Simulation summary

a CsCl-type RuAl bicrystal with Si-for-Al substitution at its Σ5 (210)[001] symmetric tilt boundary (boundary loaded with 0.84 solute atoms per nm²) was studied in RPBE (remark: not checked against measurements), where its segregation energy relative to the equivalent site in bulk RuAl (negative if bound), most stable site equals -0.37 eV.